Calculated properties

AlMe3 adsorbed on Si(111), with one OH on each top Si atom (0.87 intact molecules per nm²) was studied in r2SCAN+rVV10 (remark: an idealized termination), where its change in vacuum level on adsorption equals 0.74 eV.